When oxygen on the sulfur site (O<sub>S</sub>) in Sc<sub>2</sub>S<sub>3</sub> [#12] (4i, frac. coords. 0.26 0 0.76, growth conditions minimizing the defect's E<sub>form</sub>) is calculated with r2SCAN with HSE06 band edges, the E<sub>form</sub> (E<sub>F</sub> at midgap) is 0.79 eV.
When an aluminum interstitial (Al<sub>i</sub>) in SrAlF<sub>5</sub> [#14] (growth conditions giving the lowest defect formation energy) is calculated with r2SCAN with HSE06 band edges (remark: further charges may be stable), the E<sub>form</sub> (E<sub>F</sub> at midgap) is -1.31 eV.
We ran r2SCAN with HSE06 band edges on lanthanum on the barium site (La<sub>Ba</sub>) in BaCu<sub>2</sub>SnS<sub>4</sub> [#152] (growth conditions giving the lowest defect formation energy) and found that its E<sub>form</sub> (E<sub>F</sub> at midgap) is 0.43 eV.
When tin on the antimony site (Sn<sub>Sb</sub>) in orthorhombic Sb<sub>2</sub>Se<sub>3</sub> (4c position, (x, y, z) = (0.36, 0.25, 0.96), growth chemical potentials minimizing the defect's E<sub>form</sub>) is calculated with r2SCAN+rVV10 with HSE06 band edges (remark: further charges may be stable), the E<sub>form</sub> (E<sub>F</sub> at midgap) is 0.25 eV.